Q: What does r2SCAN molecular dynamics give for one impact of a neutral 50 eV Ar atom on F-terminated Si(100)-(2×1) (one F per dimer atom) (incident along the normal, aimed at a point 0.1 Å from the middle of the widest gap between the top atoms, on a line that passes 1.89 Å from Si 1.2 Å below the top and 0.15 Å from Si 2.5 Å below the top, slab at 0 K, depth below the host's uppermost atom (above it counts as negative)) (remark: one trajectory, not a mean)?
A: The projectile kinetic energy at 26.2 fs is 41.05 eV, the projectile kinetic energy at 31.1 fs is 24.95 eV, the projectile kinetic energy at 32.3 fs is 17.65 eV, the projectile kinetic energy at 84.7 fs is 0.35 eV, the projectile kinetic energy at 209.9 fs is 0.07 eV and the projectile kinetic energy at 377.9 fs is 0.03 eV.

Task: estimate the r2SCAN molecular dynamics result for one impact of a neutral 25 eV H atom on rearranged NH₂/NH-functionalized a-Si₃N₄ surface (projectile launched perpendicular to the surface, aimed to miss nitrogen 4.2 Å deep by 1.12 Å and silicon 5.2 Å deep by 0.41 Å, 0 K substrate, depths taken from the highest host atom, negative above it) (remark: one trajectory, not a mean; a learned potential made the glass).
Answer: projectile kinetic energy at 0.1 fs 25.02 eV, projectile kinetic energy at 1 fs 25.03 eV, projectile kinetic energy at 2 fs 25.03 eV, projectile kinetic energy at 2.9 fs 25.03 eV, projectile kinetic energy at 3.8 fs 25.04 eV and projectile kinetic energy at 4.7 fs 25.05 eV

Task: estimate the r2SCAN molecular dynamics result for one impact of a neutral 35 eV Ar atom on bare a-InGaZnO₄ (projectile launched perpendicular to the surface, aimed to miss oxygen 2.0 Å deep by 0.86 Å and zinc 2.0 Å deep by 1.02 Å, 0 K substrate, depths taken from the highest host atom, negative above it) (remark: one trajectory, not a mean; a learned potential made the glass).
Answer: projectile kinetic energy at 1 fs 35.04 eV, projectile kinetic energy at 6 fs 35.06 eV, projectile kinetic energy at 11 fs 34.78 eV, projectile kinetic energy at 16.1 fs 32.06 eV, projectile kinetic energy at 21.7 fs 17.86 eV and projectile kinetic energy at 24.7 fs 8.06 eV

Task: estimate the r2SCAN molecular dynamics result for one impact of a neutral 25 eV Ar atom on hydroxylated m-HfO₂(1̄11) slab, 2.3 OH nm⁻² terminal and 2.3 OH nm⁻² bridging, after exchanging 3.1 OH per nm² for Cl (projectile launched perpendicular to the surface, aimed to miss hafnium 1.4 Å deep by 0.33 Å and oxygen 0.9 Å deep by 1.66 Å, 0 K substrate, depths taken from the highest host atom, negative above it) (remark: one trajectory, not a mean).
Answer: projectile kinetic energy at 38 fs 9.01 eV, projectile kinetic energy at 47 fs 11.48 eV, projectile kinetic energy at 56 fs 11.58 eV, projectile kinetic energy at 65 fs 11.60 eV, projectile kinetic energy at 83 fs 11.67 eV and projectile kinetic energy at 92 fs 11.68 eV

Q: What does r2SCAN molecular dynamics give for one impact of a neutral 50 eV Ar atom on slab of Si₀.₅Ge₀.₅(100)-(2×1) with one Cl at each end of every surface dimer (at 75° polar incidence onto a 0 K slab, trajectory passing 1.85 Å from Cl 1.9 Å over the top and 1.08 Å from Cl 2.0 Å over the top, depths measured from the host's highest atom, positive downward, negative above) (remark: one trajectory, not a mean)?
A: The projectile kinetic energy at 180.9 fs is 43.11 eV.

Task: estimate the r2SCAN molecular dynamics result for one impact of a neutral 50 eV Ar atom on amorphous SiO₂ with 1.4 free OH groups per nm² (incident at 55° from the normal, on a line that passes 1.36 Å from O 3.6 Å below the top and 1.60 Å from O 4.2 Å below the top, slab at 0 K, depths below the host's highest atom, negative above it) (remark: the total energy wasn't well conserved; one trajectory, not a mean; a learned potential made the glass).
Answer: projectile kinetic energy at 508.3 fs 0.50 eV